{"compound": "diffusion of the pair of substitutional Mn and a vacancy on Ni sites along the Σ3 (111)[1-10] symmetric tilt grain boundary in CsCl-type NiAl", "method": "r²SCAN", "remark": "not checked against measurements; a path might leave an antisite behind; a lower path may exist", "migration energy barrier in the [1-10] direction [eV]": 2.29, "migration energy barrier in the [11-2] direction [eV]": 2.29, "lowest-direction migration energy relative to bulk [eV]": -0.56, "migration barrier in the easiest direction minus the bulk's, plus the segregation energy [eV]": -1.12}
{"compound": "RuSi", "space_group": "Pm-3m", "system": "vacancy-mediated migration of Hf, substituting for Si, as a complex with a vacant Si site", "method": "optB86b-vdW on r²SCAN geometries", "remark": "not checked against measurements; activation energies built on it missed their lab check", "migration energy for three-dimensional diffusion [eV]": 3.72, "energy of the highest solute–vacancy exchange transition state above the lowest-energy solute–vacancy pair [eV]": 3.72}
{"compound": "TiB2", "space_group": "P6/mmm", "system": "vacancy-mediated migration of Au, substituting for Ti, as a complex with a vacant Ti site", "method": "optB86b-vdW on r²SCAN geometries", "remark": "not checked against measurements; an upper bound; activation energies built on it missed their lab check", "migration barrier within the (001) plane [eV]": 5.17, "upper-bound activation energy for migration in three dimensions [eV]": 8.70, "energy of the highest solute–vacancy exchange transition state above the lowest-energy solute–vacancy pair [eV]": 0.77}
{"compound": "OsAl", "space_group": "Pm-3m", "system": "vacancy-mediated migration of Na, substituting for Os, as a complex with a vacant Os site", "method": "optB86b-vdW on r²SCAN geometries", "remark": "not checked against measurements; an upper bound; activation energies built on it missed their lab check", "migration energy for three-dimensional diffusion [eV]": 2.87, "energy of the highest solute–vacancy exchange transition state above the lowest-energy solute–vacancy pair [eV]": 0.80}
{"compound": "IrO2", "space_group": "P4_2/mnm", "system": "vacancy-mediated migration of La, substituting for Ir, as a complex with a vacant Ir site", "method": "optB86b-vdW on r²SCAN geometries", "remark": "not checked against measurements; a structure wasn't relaxed in its final electronic state; activation energies built on it missed their lab check", "diffusion barrier along [001] [eV]": 4.54, "upper-bound activation energy for migration in three dimensions [eV]": 4.72, "energy of the highest solute–vacancy exchange transition state above the lowest-energy solute–vacancy pair [eV]": 2.35}
{"compound": "Ru2Al3", "space_group": "I4/mmm", "system": "Rh migration by the vacancy mechanism, starting from Rh on Al's site and a vacancy of Al, whose lowest pair has Rh moved to Ru's site", "method": "r²SCAN", "remark": "not checked against measurements; an upper bound; activation energies built on it missed their lab check", "migration barrier within the (001) plane [eV]": 1.54, "upper-bound activation energy for migration in three dimensions [eV]": 3.53, "energy of the highest solute–vacancy exchange transition state above the lowest-energy solute–vacancy pair [eV]": 1.44}
{"compound": "RuTi", "space_group": "Pm-3m", "system": "vacancy-mediated migration of Re, substituting for Ru, as a complex with a vacant Ru site", "method": "PBEsol on r²SCAN geometries", "remark": "not checked against measurements; activation energies built on it missed their lab check", "migration energy for three-dimensional diffusion [eV]": 4.45, "energy of the highest solute–vacancy exchange transition state above the lowest-energy solute–vacancy pair [eV]": 4.45}
{"compound": "Ti2AlC", "space_group": "P6_3/mmc", "system": "Be hopping between interstitial positions", "method": "r²SCAN", "remark": "not checked against measurements", "migration barrier within the (001) plane [eV]": 0.81, "upper-bound activation energy for migration in three dimensions [eV]": 4.19, "formation energy of the highest transition state for Be migration, referenced to bulk Be [eV]": 1.12}
{"compound": "Ta4N3", "space_group": "I4/mmm", "system": "Al hopping between interstitial positions, vacancy-ordered rock-salt structure", "method": "r²SCAN", "remark": "not checked against measurements; the ideal crystal is unstable in this method", "migration barrier within the (001) plane [eV]": 2.83, "upper-bound activation energy for migration in three dimensions [eV]": 4.06, "formation energy of the highest transition state for Al migration, referenced to bulk Al [eV]": 8.87}
{"compound": "WSi2", "space_group": "I4/mmm", "system": "Hf migration by the vacancy mechanism, on W's site, paired with a vacancy of W", "method": "optB86b-vdW on r²SCAN geometries", "remark": "not checked against measurements; an upper bound; activation energies built on it missed their lab check", "migration barrier within the (001) plane [eV]": 6.49, "upper-bound activation energy for migration in three dimensions [eV]": 9.20, "energy of the highest solute–vacancy exchange transition state above the lowest-energy solute–vacancy pair [eV]": 4.81}
{"compound": "HfC", "space_group": "Fm-3m", "system": "Ga migration by the vacancy mechanism, on C's site, paired with a vacancy of C", "method": "optB86b-vdW on r²SCAN geometries", "remark": "not checked against measurements; activation energies built on it missed their lab check", "migration energy for three-dimensional diffusion [eV]": 3.28, "energy of the highest solute–vacancy exchange transition state above the lowest-energy solute–vacancy pair [eV]": 2.38}
{"compound": "NiSi2", "space_group": "Fm-3m", "system": "vacancy-mediated migration of Ti, substituting for Ni, as a complex with a vacant Ni site", "method": "PBEsol on r²SCAN geometries", "remark": "not checked against measurements; an upper bound; activation energies built on it missed their lab check", "migration energy for three-dimensional diffusion [eV]": 2.16, "energy of the highest solute–vacancy exchange transition state above the lowest-energy solute–vacancy pair [eV]": 2.16}
{"compound": "TaB2", "space_group": "P6/mmm", "system": "vacancy-mediated migration of Ag, substituting for Ta, as a complex with a vacant Ta site", "method": "r²SCAN", "remark": "not checked against measurements; the ideal crystal is unstable in this method; an upper bound; activation energies built on it missed their lab check", "migration barrier within the (001) plane [eV]": 5.72, "upper-bound activation energy for migration in three dimensions [eV]": 7.92, "energy of the highest solute–vacancy exchange transition state above the lowest-energy solute–vacancy pair [eV]": 0.26}
{"compound": "Ta", "space_group": "Im-3m", "system": "vacancy-mediated Re diffusion on the Ta sublattice, path: the lowest for long-range travel", "method": "r²SCAN", "migration barrier [eV]": 2.12}
{"compound": "Ti", "space_group": "P63/mmc", "system": "K migration by the vacancy mechanism, on Ti's site, paired with a vacancy of Ti", "method": "r²SCAN", "remark": "not checked against measurements; a structure wasn't relaxed in its final electronic state", "migration energy for three-dimensional diffusion [eV]": 1.35, "energy of the highest solute–vacancy exchange transition state above the lowest-energy solute–vacancy pair [eV]": 1.35, "vacancy–solute binding energy, positive for attraction [eV]": 1.26}
{"compound": "TiN", "space_group": "Fm-3m", "system": "vacancy-mediated migration of Sc, substituting for Ti, as a complex with a vacant Ti site", "method": "PBEsol on r²SCAN geometries", "remark": "not checked against measurements; activation energies built on it missed their lab check", "migration energy for three-dimensional diffusion [eV]": 3.97, "energy of the highest solute–vacancy exchange transition state above the lowest-energy solute–vacancy pair [eV]": 3.97}
{"compound": "Mo2C", "space_group": "Pbcn", "system": "vacancy-mediated migration of Ta, Mo-site substitution plus Mo vacancy, a < c < b cell convention", "method": "RPBE on r²SCAN geometries", "remark": "not checked against measurements; activation energies built on it missed their lab check", "diffusion barrier along [100] [eV]": 2.60, "upper-bound activation energy for migration in three dimensions [eV]": 2.76, "energy of the highest solute–vacancy exchange transition state above the lowest-energy solute–vacancy pair [eV]": 2.37}
{"compound": "RuAl", "space_group": "Pm-3m", "system": "vacancy-mediated migration of Si, Si substituting for Ru together with an Ru vacancy as the initial state, whose lowest-energy solute-vacancy complex places Si on an Al site", "method": "RPBE on r²SCAN geometries", "remark": "not checked against measurements; activation energies built on it missed their lab check", "migration energy for three-dimensional diffusion [eV]": 1.96, "energy of the highest solute–vacancy exchange transition state above the lowest-energy solute–vacancy pair [eV]": 1.94}
{"compound": "diffusion of the pair of substitutional S and a vacancy on Si sites along the Σ11 (113)[1-10] symmetric tilt grain boundary in fluorite CoSi2", "method": "r²SCAN", "remark": "not checked against measurements; a lower path may exist", "migration energy barrier in the [1-10] direction [eV]": 1.78, "migration energy barrier in the [33-2] direction [eV]": 2.51, "lowest-direction migration energy relative to bulk [eV]": -0.31, "migration barrier in the easiest direction minus the bulk's, plus the segregation energy [eV]": -1.83}
{"compound": "IrAl", "space_group": "Pm-3m", "system": "vacancy-mediated migration of vanadium, substituting for Ir, as a complex with a vacant Ir site", "method": "RPBE on r²SCAN geometries", "remark": "not checked against measurements; an upper bound; activation energies built on it missed their lab check", "migration energy for three-dimensional diffusion [eV]": 4.51, "energy of the highest solute–vacancy exchange transition state above the lowest-energy solute–vacancy pair [eV]": 2.99}
{"compound": "RhSi", "space_group": "Pnma", "system": "Pd hopping between interstitial positions, c > a > b", "method": "optB86b-vdW on r²SCAN geometries", "remark": "not checked against measurements", "diffusion barrier along [010] [eV]": 0.71, "migration energy for three-dimensional diffusion [eV]": 1.85, "formation energy of the highest transition state for Pd migration, referenced to bulk Pd [eV]": 3.34, "E_int − E_min, with E_int for the true interstitial and E_min for the lowest-energy form, on a host site [eV]": 0.21, "activation energy for migration as a true interstitial, with no stop on a host atom's site [eV]": 1.49}
{"compound": "diffusion of the interstitial O along the coincidence interface of tetragonal WSi2(110) with Ti-terminated TiN(111)", "system": "lattices matched 4:9 by surface cells, in-plane rotation 0.2°, TiN lattice strained to fit by 1.2% and 0.4%", "method": "RPBE", "remark": "the same calculation in r2SCAN missed its lab check; an idealized interface", "migration energy barrier in the [-111] direction [eV]": 1.55, "E_a for in-plane migration perpendicular to [-111] [eV]": 1.55, "lowest-direction migration energy relative to bulk [eV]": 0.67, "migration barrier in the easiest direction minus the bulk's, plus the segregation energy [eV]": -2.91}
{"compound": "diffusion of the pair of substitutional S and a vacancy on Cu sites along the Σ5 (310)[001] symmetric tilt grain boundary in θ-CuAl2", "method": "r²SCAN", "remark": "not checked against measurements; the defect's lowest form includes an antisite, and might come apart; a lower path may exist", "migration energy barrier in the [001] direction [eV]": 1.46}
{"compound": "W", "system": "vacancy-mediated vanadium diffusion on the W sublattice, path: the lowest for long-range travel", "method": "GGA-PBEsol", "migration barrier [eV]": 1.83}
{"compound": "Al", "space_group": "Fm-3m", "system": "Bi migration by the vacancy mechanism, on Al's site, paired with a vacancy of Al", "method": "RPBE on r²SCAN geometries", "remark": "not checked against measurements", "migration energy for three-dimensional diffusion [eV]": 0.64, "energy of the highest solute–vacancy exchange transition state above the lowest-energy solute–vacancy pair [eV]": 0.23, "vacancy–solute binding energy, positive for attraction [eV]": 0.45}
{"compound": "MoSi2", "space_group": "I4/mmm", "system": "Co hopping between interstitial positions", "method": "optB86b-vdW on r²SCAN geometries", "remark": "not checked against measurements", "migration barrier within the (001) plane [eV]": 3.29, "upper-bound activation energy for migration in three dimensions [eV]": 3.48}
{"compound": "zinc-blende ZnSe", "space_group": "F-43m", "system": "F migration by the interstitial mechanism, path: the lowest for long-range travel, charge -1", "method": "r²SCAN", "remark": "not checked against measurements", "migration barrier [eV]": 1.25, "activation volume for migration (positive when the barrier increases with pressure) [Å3]": -1.4, "lowest slope of migration energy vs. tensile biaxial strain in the (001) plane among hop orientations [meV/%]": -35, "biaxial strain sensitivity of the activation energy for migration, (001) plane, tension positive, signed maximum over orientations [meV/%]": 25, "(∂E_m/∂ε)_min over orientations, uniaxial stress along [110], tension positive [meV/%]": -61, "(∂E_m/∂ε)_max over orientations, uniaxial stress along [110], tension positive [meV/%]": 26}
{"compound": "vacancy diffusion on the O sublattice along the (100) twin boundary of monoclinic ZrO2", "system": "defect charge state +2", "method": "HSE", "remark": "the same calculation in r2SCAN missed its lab check; no finite-size charge correction", "migration energy barrier in the [010] direction [eV]": 0.90, "migration energy barrier in the [001] direction [eV]": 0.75, "lowest-direction migration energy relative to bulk [eV]": 0.00}
{"compound": "diffusion of the interstitial O along the coincidence interface of C54 TiSi2(001) with Si-terminated 3C-SiC(111)", "system": "surface meshes matched 3:7, azimuthal rotation 10.7°, epitaxial strains in SiC of 1.6% and 1%, Miller indices for a < b < c", "method": "GGA-PBEsol", "remark": "the same calculation in r2SCAN missed its lab check; an idealized interface", "migration energy barrier in the [110] direction [eV]": 1.61, "E_a for in-plane migration perpendicular to [110] [eV]": 1.61, "lowest-direction migration energy relative to bulk [eV]": 1.25, "migration barrier in the easiest direction minus the bulk's, plus the segregation energy [eV]": -0.95}
{"compound": "diffusion of the pair of substitutional Cl and a vacancy on Si sites in bulk C54 TiSi2", "method": "GGA-PBEsol", "remark": "the same calculation in r2SCAN missed its lab check", "migration energy [eV]": 1.19}
{"compound": "cubic Y2O3", "space_group": "Ia-3", "system": "Ni migration by the interstitial mechanism, path: the lowest for long-range travel, charge +2", "method": "GGA-PBEsol", "remark": "not checked against measurements", "migration barrier [eV]": 1.16, "activation volume for migration (positive when the barrier increases with pressure) [Å3]": 2.4}
{"compound": "Ti3SiC2", "space_group": "P6_3/mmc", "system": "vacancy-mediated migration of Ga, substituting for Si, as a complex with a vacant Si site", "method": "r²SCAN", "remark": "not checked against measurements; activation energies built on it missed their lab check", "migration barrier within the (001) plane [eV]": 0.86, "energy of the highest solute–vacancy exchange transition state above the lowest-energy solute–vacancy pair [eV]": 0.86}